DFT results

Within optB88-vdW//r²SCAN+rVV10, bis(ethylcyclopentadienyl)ruthenium adsorbed on a full inhibitor layer of trimethoxy(propyl)silane (bound by Si(nPr)(OMe)3 → SiC5H13O2* + CH2O* + ½ H2; 2.0 per nm²) on bare molybdenum(110) (1.54 nm² cell) (remark: not checked against measurements) is found to have a ΔE_ads for the molecularly adsorbed state (negative = stable) of -0.98 eV.
An O atom (in C9H17N2O3Zr; bonded to C and O; accepting an H bond from O) of the adsorbed product of the step O-Zr(C5H5)(NMe2)2* + O3 → O-Zr(C5H5)(NMe2)(NMeCH2-OOOH)* (earlier: ZrCp(NMe2)3 binds at O-H and loses NMe2 as HNMe2) on low-cristobalite SiO2 (101) facet terminated by single silanols at 4.9/nm² (coverage 0.61 per nm²) was studied in HSE06 ΔSCF on r²SCAN+rVV10 geometries (remark: not checked against measurements; the product may have lower forms; less sure, as electrons probably drifted into a level that the hole pulls down), where its O 1s CLS vs. O-bonded O in gas-phase O3 equals -2.64 eV.
Within PBEsol, O at the Σ13 (510)[001] symmetric tilt grain boundary in fcc Cu (one solute atom per 0.98 nm²) (remark: only its sign in r2SCAN was checked against measurements) is found to have a Rice-Wang change in work of separation per solute atom, solute at its most stable site on either fracture surface (negative if embrittling) of -1.07 eV.
the gas-phase bond fission of TaFCl4 yielding TaCl4 + F was studied in PBE0-D3(BJ)//ωB97X-D3(BJ) (remark: not checked against measurements), where its ΔE_diss(0 K) equals 5.24 eV.
an isolated C⁰–Ca⁰ atom pair (lowest electronic state found, relative to the separate atoms) was studied in scalar-relativistic CCSD(T) (remark: not checked against measurements), where its potential energy of interaction with the atoms 0.8 Å apart equals 67.89 eV, its potential energy of interaction with the atoms 0.9 Å apart equals 39.41 eV, its potential energy of interaction with the atoms 1 Å apart equals 23.42 eV, its potential energy of interaction with the atoms 1.1 Å apart equals 14.42 eV, its potential energy of interaction with the atoms 1.2 Å apart equals 9.218 eV and its potential energy of interaction with the atoms 1.3 Å apart equals 6.016 eV.
Within r²SCAN, a hydrogen interstitial in tungsten in #229 (most stable site, H next to 4 W) is found to have a H LVM energy (lowest of 3 modes, fixed host) of 145 meV, a second-lowest of the three local vibrational mode energies of H (host atoms fixed) of 192 meV and a ħω_max of the three H modes (fixed host) of 192 meV.
Within r²SCAN, an In atom (bonded to 5 O; 3.28 Å from the defect) at interstitial H (charge -1; as H on metal; nearest metals Zn at 1.7 Å, Zn at 1.8 Å, Zn at 1.9 Å, In at 3.3 Å and In at 3.3 Å) in amorphous In-Ga-Zn oxide (In:Ga:Zn = 5:1:3) (remark: such values missed their lab check, which had only other elements; a learned potential made the glass; usually not the lowest form at this charge) is found to have a C_Q (e²qQ/h) of ¹¹⁵In of -274 MHz and a quadrupolar asymmetry parameter ηQ of 0.74.
Within transition-state theory on rev-vdW-DF2//r²SCAN+rVV10, MoO2Br2 adsorbed on a full inhibitor layer of acetic acid (bound by AcOH + NH2* → C2H3O2* + NH3; 4.3 per nm²) on amorphous Si3N4 with 4.3 NH2 and 4.3 NH per nm² (1.16 nm² cell, gas at 10 Pa) (remark: not checked against measurements; one patch of a glass that a learned potential made; the slab has a lower form; with estimated vibrations) is found to have a log10 of the equilibrium site occupancy (fraction of sites) by the intact molecule at 400 °C, neglecting reactions of -8.0.
Within r²SCAN with a full core hole, an O atom (neighbours Ga at 1.84 Å (which has 4 O), Zn at 1.94 Å (4 O), In at 2.08 Å (5 O); 3.29 Å from the defect) at an O vacancy (charge 0; the missing O was bonded to 1 In, 1 Ga and 1 Zn; nearest metals Zn at 1.6 Å, Ga at 1.8 Å, In at 2.5 Å, Zn at 2.6 Å and In at 3.1 Å) in low-density amorphous InGaZnO4 (5.24 g/cm³) (1 eV broadening, energy scale calibrated to ZnO's measured peak) (remark: such values missed their lab check; a learned potential made the glass) is found to have a X-ray absorption onset E_onset at the O K edge (0.25 Mb criterion) of 532.17 eV, an O K-edge XAS centroid (528–548 eV) of 538.29 eV, an O K-edge NEXAFS peak position (1st of 3) of 533.3 eV, an O K-edge photoabsorption peak location (no. 2 of 3) of 536.1 eV and an O K-edge XAS peak energy E_peak (3rd of 3) of 542.2 eV.
Within RPA+rSE@PBEsol//r²SCAN+rVV10, adsorbed MoF6 on a fluorinated monoclinic HfO2 (-111) surface carrying 18.3 F atoms per nm² (coverage 0.76 per nm², intact) (remark: not checked against measurements; the surface is metastable, as it has a lower form; a bond of the surface opens) is found to have an adsorption energy, negative when adsorption is favourable of -0.52 eV.
gaseous Rh(MeCp)2 (name: bis(methylcyclopentadienyl)rhodium) was studied in r²SCAN-D4//ωB97X-D3(BJ) (remark: not checked against measurements; a ground state's spin is unsure), where its adiabatic electron affinity (AEA) equals 0.14 eV and its vertical detachment energy (VDE) of the anion equals 0.78 eV.
the gas-phase abstraction Ru(dmpd)2 + OH → Ru(CH3C(CH2)CHC(CH2)CH2)(dmpd) + H2O (dmpd: 2,4-dimethylpentadienyl) was studied in ωB97X-D3(BJ), where its entropy change of the reaction at 298 K and 1 bar equals 22.8 J/(mol K) and its ΣZPE(products) − ΣZPE(reactants) equals -2.8 kJ/mol.
A vacancy of O in cubic Y2O3 in Ia-3 (in its lowest form at each charge) was studied in r²SCAN (remark: the supercell may bias an open shell's anisotropy; not checked against measurements), where its (dE_f/dε_∥)_min over orientations, (001) biaxial strain, tension positive, q = +1, EF = E_VBM equals -10 meV/%, its (dE_f/dε_∥)_max over orientations, (001) biaxial strain, tension positive, q = +1, EF = E_VBM equals -8 meV/%, its rate of change of the formation energy with uniaxial-stress tensile strain along [110], q = +1, Fermi energy at the valence band edge, lowest value over orientations equals -14 meV/% and its upper limit over orientations of the formation energy vs. tensile strain slope, uniaxial stress along [110], charge +1, Fermi energy at the valence band edge equals 8 meV/%.
The reaction O-H* + MoO2Cl2 → O-MoO2Cl* + HCl at a full inhibitor layer of CF3COOH (bound by CF3COOH + OH* → C2O2F3* + H2O; 3.6 per nm²) on amorphous Al2O3 with 7.2 OH per nm² (1.11 nm² cell, gas at 10 Pa) was studied in transition-state theory on ωB97M-V//r²SCAN+rVV10 (remark: not checked against measurements; an unconfirmed saddle; one patch of a glass that a learned potential made; other bonds change too; the slab has a lower form; with estimated vibrations), where its log10 of the rate constant of the reverse reaction in s⁻¹ at 400 °C equals 7.0.
Within HISS, an interstitial O2 molecule in amorphous In-Ga oxide (In:Ga = 1:1) (at a site beside a void where it rests at charge 0 as a triplet O2 molecule, with O bonded to no metal, and O bonded to no metal, Fermi level at the conduction band minimum, against O2 gas) (remark: a learned potential made the glass; not checked against measurements, and a related check on crystals missed; without dispersion; one site in one model) is found to have a charged-state formation energy (q = 0) of 1.63 eV, a charged-state formation energy (q = -1) of 0.21 eV and a charged-state formation energy (q = -2) of -0.84 eV.
Within r²SCAN+rVV10, a freestanding anatase (I41/amd) TiO2 (100) slab with 12 cation layers (bare) (remark: not checked against measurements) is found to have a ⟨d_bond⟩ in cation layer 7 from the higher-E_vac face of 1.945 Å, a ⟨d_bond⟩ in cation layer 8 from the higher-E_vac face of 1.943 Å, a ⟨d_bond⟩ in cation layer 9 from the higher-E_vac face of 1.949 Å, a ⟨d_bond⟩ in cation layer 10 from the higher-E_vac face of 1.937 Å, a ⟨d_bond⟩ in cation layer 11 from the higher-E_vac face of 1.951 Å and a ⟨d_bond⟩ in cation layer 12 from the higher-E_vac face of 1.881 Å.
the gas-phase reaction SeMe(OH) → SeMe + OH was studied in a collision-limit estimate on CCSD(T)//PBE0-D3(BJ) (remark: not checked against measurements), where its upper limit of log10 k∞ (k∞ in s⁻¹) at 200 °C equals -12.0, its upper limit of log10 k∞ (k∞ in s⁻¹) at 300 °C equals -6.9 and its upper limit of log10 k∞ (k∞ in s⁻¹) at 400 °C equals -3.4.
PdScSi in #62 (r2SCAN structure, axes b < a < c) was studied in r²SCAN with spin–orbit coupling + Boltzmann transport with a constant relaxation time (remark: the same calculation in r2SCAN missed its lab check on Hall coefficients for a constant mean free path; so anisotropic that a polycrystal's value can lie far from the mean), where its normal Hall coefficient at 295 K (low field along a, negative for n-type conduction) equals 5.28 ×10⁻¹⁰ m³/C, its ordinary RH at 295 K (H ∥ b, low-field limit, negative if electron-like) equals 3.01 ×10⁻¹⁰ m³/C, its ordinary Hall coefficient R0 in the low-field limit (T = 295 K, H ∥ c, negative for electrons) equals 4.68 ×10⁻¹⁰ m³/C and its orientationally averaged weak-field ordinary Hall coefficient at 295 K equals 4.32 ×10⁻¹⁰ m³/C.
One N2 molecule in amorphous SiN:H containing 20 at.% hydrogen (modeled as Si44N62H26) (at one cell's bottleneck, in a ring of 9 Si and 9 N atoms, centred 1.68 Å from the nearest atom of the undisturbed glass, closest contact N to H 2.06 Å) was studied in rev-vdW-DF2 on r²SCAN+rVV10 geometries (remark: not checked against measurements; the glass is a bond-switching model; for the intact gas, which may also react with the glass), where its Ea for permeation (highest transition state on the easiest route through the glass vs. the free gas) equals 1.36 eV and its diffusion barrier (highest point on the lowest-barrier path through the glass, relative to the lowest-energy site) equals 1.74 eV.
Within optB88-vdW//rev-vdW-DF2, H* + TiBr4* → HBr* + TiBr3* on Al-terminated Al3Ti(110) (remark: the same calculation in rev-vdW-DF2 missed its lab check; the program warned about an electronic state; only an estimate, as no saddle converged) is found to have an activation energy Ea (reference: reactants adsorbed separately) of 1.69 eV.
Within r²SCAN+rVV10, yttrium and scandium co-doped monoclinic Hf0.5Zr0.5O2 (P21/c) on 6.25% and 6.25% of cation sites respectively, with 3.12% of O sites vacant for charge compensation (stress-free, one quasi-random Hf14Zr14Y2Sc2O62 cell) is found to have an ECN of Y of 6.8, a mean Y bond length of 2.259 Å, an ECN of Hf of 6.5, a mean Hf bond length of 2.116 Å, an ECN of Zr of 6.5 and a mean Zr bond length of 2.135 Å.
Within r²SCAN, wurtzite-structure Al0.75Sc0.25N with 8.33% of its cation sites occupied by B ((0001) film at -2% biaxial strain, one quasi-random Al32Sc12B4N48 cell) (remark: the same calculation in r2SCAN+rVV10 missed its lab check) is found to have an ε∞ perpendicular to c of 4.86 and an out-of-plane optical dielectric constant (parallel to c) of 5.06.
Within ωB97M-V/C-PCM//B3LYP-D4, Ge–Ge bond scission in GeH2(GeH3)-GeH3 (Ge cluster model) by aqueous HF2⁻ in the presence of NH4⁺ (3 further explicit waters, etchant at 1 mol/L, its parts already together, direct path with no adduct) (remark: this method missed its lab check; no saddle was found, so a constrained structure stands in for it; in ωB97M-V/SMD it lies below a neighboring minimum, so is no barrier from that side) is found to have a Gibbs energy of activation Δ‡G at 25 °C for step 1 (germanium–fluorine bond formation, germanium–germanium bond cleavage and hydrogen transfer) referenced to the separated reactants of 159.6 kJ/mol and a ΔG‡(TS2) with respect to the separated reactants for Ge–F bond formation at 25 °C of 161.4 kJ/mol.
Within harmonic transition-state theory on rev-vdW-DF2, the formation of cyclo[CCHCHCHCHCH]* and H* from C6H6* on the (0001) surface of Ru (remark: this method missed its lab check on barriers) is found to have a log10(kf/s⁻¹) at 200 °C of 5.3, a log10(kf/s⁻¹) at 300 °C of 6.6, a log10(kf/s⁻¹) at 400 °C of 7.6, a log10 of the reverse reaction rate per site in s⁻¹ at unit coverages and 300 °C of 8.4 and a log10 γ at 300 °C, γ = reaction probability per gas-surface collision of 0.0.
a single Ir adatom at a B step (with a triangular microfacet), with Mg in every second site of its edge, of Ir(111) was studied in transition-state theory on r²SCAN+rVV10 (remark: this method missed its lab check on barriers; the adatom is metastable, as it's lower once it enters or rearranges the surface; the added element's arrangement is assumed), where its per-path rate constant for hopping along the foot of the step at 25 °C equals 0.57 s⁻¹, its per-path rate constant for hopping along the foot of the step at 100 °C equals 190 s⁻¹, its per-path rate constant for hopping along the foot of the step at 250 °C equals 140000 s⁻¹ and its per-path rate constant for hopping along the foot of the step at 400 °C equals 5.6e+06 s⁻¹.
Within r²SCAN, cation-codoped polar orthorhombic ZrO2 containing Mg (3.12% of cation sites) and Mo (3.12% of cation sites) (stress-free, one quasi-random Zr30MgMoO64 cell) (remark: not checked against measurements) is found to have a Hill-averaged bulk modulus of 171 GPa and a GH of 98 GPa.
Within RPBE//r²SCAN+rVV10, the etch step (*C)3SiF + HF(g) + H2O(g) → (*C)2SiF2 + *CH + H2O(g) (HF breaking the Si-C back bond, with H2O as the proton's relay) on 4H-SiC(0001) with a monolayer of H (one on each outermost Si atom) (0.98 nm² cell) (remark: r2SCAN+rVV10 missed its lab check on barriers; on the hexagonally stacked one of this polytype's two terraces; the saddle covers only part of the step) is found to have an Ea (from the adsorbed state) of 3.55 eV, a relative TS energy (separated reactants = 0) of 3.19 eV, a reverse barrier from the adsorbed products of 1.78 eV and an overall barrier height (greatest energy of any state above any preceding one, desorption steps included) of 3.65 eV.
gas-phase fragmentation of the CS2⁻ anion to S⁻ and neutral CS was studied in ωB97M-V//ωB97X-D3(BJ) (remark: not checked against measurements), where its energy of dissociation at 0 K equals 2.89 eV.
The reaction O-H* + Ru(tmm)(CO)3 → O-Ru(CO)3(tmm·H)* (Ru(tmm)(CO)3 = tricarbonyl(trimethylenemethane)ruthenium) at a full inhibitor layer of 3-hexyne (bound by hexyne + H* → C6H11*; 2.8 per nm²), less one molecule per cell, on Cu2O(100) with 5.6 bridging OH/nm² (model of native copper oxide) (1.43 nm² cell) was studied in optB88-vdW//r²SCAN+rVV10 (remark: not checked against measurements), where its ETS − E(separated reactants) equals 0.66 eV, its activation barrier relative to the adsorbed state equals 1.67 eV, its inhibitor-induced shift in transition-state energy (inhibited minus uninhibited surface, each at its best site) equals 0.49 eV and its ΔE_rxn (separated reactants → adsorbed products) equals -0.01 eV.
polar orthorhombic (Pca21) Hf0.5Zr0.5O2 with Ga on 18.8% of the cation sites and compensating vacancies on 4.69% of the O sites (stress-free, one quasi-random Hf13Zr13Ga6O61 cell, single domain, axis 1 the long one and 3 along the polarization as counted from fluorite) was studied in r²SCAN (remark: not checked against measurements), where its elastic tensor component C44 equals 73 GPa, its elastic tensor component C55 equals 49 GPa and its elastic tensor component C66 equals 87 GPa.
Within ωB97M-V//PBE0-D3(BJ), the gas-phase reaction BiEt3 + H2O → BiEt2(OH) + C2H6 (remark: not checked against measurements; the barrier from the reactants' complex may be much higher) is found to have an apparent enthalpy barrier of the single step at 298 K, relative to infinitely separated reactants of 159.8 kJ/mol, a one-step free-energy barrier at T = 298 K and p = 1 bar, measured from the isolated reactants of 201 kJ/mol, a one-step free-energy barrier at T = 500 K and p = 1 bar, measured from the isolated reactants of 230 kJ/mol and a one-step free-energy barrier at T = 700 K and p = 1 bar, measured from the isolated reactants of 258 kJ/mol.
a slab model of the orthorhombic Pca21 Hf0.5Zr0.5O2 (110) surface (free-standing, 3 cation layers) (polar axis c, Hf and Zr in alternate planes, bare) was studied in one-shot HSE06 on r²SCAN+rVV10 orbitals and geometries (remark: not checked against measurements), where its E_rel of the parent crystal (reference: bulk monoclinic P21/c) equals 66.7 meV per cation.